DFT (PBEsol) predicts that LaGaAl (#194) has a wavenumber of the lowest-lying optical phonon at the Brillouin zone centre (negative if imaginary) of 45.53 1/cm, a ρph(300 K) in the ab plane of 33.86 μΩ-cm, a phonon-limited resistivity along the c axis at room temperature of 75.33 μΩ-cm, a total EPC strength λ of 0.489 and an electron mean free path λ (300 K) of 4.536 nm.